DFT results

Task: estimate the PBEsol result for the (100) matlockite ClFPb surface (10.2 Å thick film).
Answer: ionisation energy 6.4 eV